- monoclinic MgSO4·H2O (space group C2/c): r²SCAN Fröhlich α (electrons) 2.41, polaron binding energy E_pol (electron) 197 meV, polaronic electron mass 0.82 m0, hole Fröhlich coupling constant 8.09, averaged LO-phonon energy E_LO 79 meV